1. NbNi9In2 (P4/mmm): r²SCAN cell volume per atom 12.4 Å³ per atom